First-principles data

With DFT-r2SCAN, we obtain for copper selenide (Cu2Se3) (space group Fdd2, no. 43) a volume of 21.2 A^3/atom.
Calculations on LiMgSc5V2N8 (space group P3m1) with DFT-r2SCAN yield a heat of formation of -1.64 eV atom⁻¹.
Calculations on aluminum titanium nitride (AlTiN) (space group P-3m1, no. 164) with DFT-r2SCAN yield a calculated band gap of 0.00 eV.
With DFT-r2SCAN, we obtain for Ti3BiN (space group Pm-3m) a heat of formation of -0.78 eV atom⁻¹.
With DFT-r2SCAN, we obtain for NaBaPoBr (space group P4/nmm, no. 129) a mass density of 5.15 g/cm³, a formation energy with respect to competing phases of 111 meV atom⁻¹ and a cohesive energy of the solid of 3.39 eV atom⁻¹.
Calculations on copper iron aluminum telluride (Cu2FeAlTe4) (space group P-4m2, no. 115) with DFT-HSE06 yield a calculated minimum direct energy gap of 1.06 eV and a calculated electronic band gap E_g with SOC included of 0.97 eV.
Calculations on manganese zinc nitride (Mn5ZnN2) (space group Cmmm, no. 65) with DFT-r2SCAN yield a volume of 12.0 A^3/atom.
Calculations on HfTi7MnB18 (space group R3m) with DFT-r2SCAN yield a volume of 8.7 A^3/atom.
Calculations on Na2PtZrO5 (space group Pnma) with DFT-r2SCAN yield a mass density of 6.42 g/cm³ and a cohesive energy of the solid of 5.18 eV atom⁻¹.
With r²SCAN+DMFT at 600 K with a fixed double counting, we obtain for Hf2Mn4Zn3C3 (space group C2/c) (double counting: fixed, bands: r2scan, kelvin: 600) a magnetic-ion character at the poorer band edge in DMFT, set to 0 if gapless or if a wide band determines the gap of 0.00 %.
With r²SCAN+U, we obtain for copper iron oxide (Cu4Fe2O5) (space group Pc, no. 7) a mass density of 4.80 g/cm³ and a formation energy with respect to competing phases of 100 meV atom⁻¹.
Calculations on LaPd2Al3 intermetallic (space group P6/mmm, no. 191) with DFT-r2SCAN yield a modulus of rigidity (G) of 57 GPa and a modulus of elasticity of 146 GPa.